{"compound": "normal Ge-Si bond close to the Ge(001)/SiO2 interface", "system": "layer: amorphous SiO2, distance from interface 2: 0.2 Å, bonded atoms: 2 Ge + 1 O + 1 Si", "method": "TASK", "remark": "one site in one model; shallow levels aren't counted; a lower state of another sort isn't counted", "stable defect charge state q from VBM to CBM of Ge [e]": 0.00}